Simulation summary

We ran HSE06 under pressure (with r2SCAN+rVV10's cells and pressures) on hexagonal ordered KW1.5Mo1.5Te3 [P-6, no. 174] and found that its volume deformation potential a_V of the smallest direct HSE06 gap is 0.06 eV.
We ran HSE06 under pressure (with r2SCAN's cells and pressures) on NaN3 [R-3m] and found that its volume deformation potential a_V of the smallest direct HSE06 gap is 0.59 eV.